Calculations on CsYIn₂I₄Br₂ (space group No. 1) with DFT (r2SCAN) yield a minimum optical phonon frequency ω_min at the Γ point (imaginary modes negative) of 25.08 cm^-1 and an orientationally averaged refractive index in the long-wavelength limit of 1.961.